Calculated properties

Compound	Case	Functional	Remark	Result
Cl-covered Si(100)-p(2×1) with all dimers doubly occupied (one Cl per dimer Si)	C atom (in CH3; bonded to 3 H, and to Si of the surface) of reacted AlMe3 (split into C2H6AlCl (with Cl from the slab, with no bond to the surface) and CH3 (on Si)), coverage 0.85 per nm²	r²SCAN ΔSCF on r²SCAN+rVV10 geometries	not checked against measurements; other products may be lower	ΔBE(C 1s) vs. C bonded to 3 H and Al in AlMe3(g) -0.05 eV; C 1s core-level shift in the initial-state approximation, referenced to C bonded to 3 H and Al in gaseous Al(CH3)3 2.04 eV; final-state (screening) part of the C 1s shift (relative to C bonded to 3 H and Al in gaseous AlMe3) -2.09 eV
0.25 ML O(hcp)/Ru(0001)-(2×2)	C atom (bonded to 2 F and C, and to O of the surface) of intact adsorbed hexafluorobutadiene, coverage 0.99 per nm²	PBEsol ΔSCF on r²SCAN+rVV10 geometries	not checked against measurements; at best metastable, as a reacted form is lower; a bond of the surface opens	ΔBE(C 1s) vs. C bonded to 2 F and C in C4F6(g) after adding Φ of the adsorbate-free surface -0.85 eV